MACE-MPA-0 (machine-learned potential) gives Fe$_{5}$Ni$_{5}$Y$_{2}$ [Amm2] (+3% biaxial strain in the (001) plane) an energy relative to the unstrained structure of 17.11 meV/atom and a direction-averaged in-plane stress σ$_{ip}$ (positive for tension) of 6.069 GPa.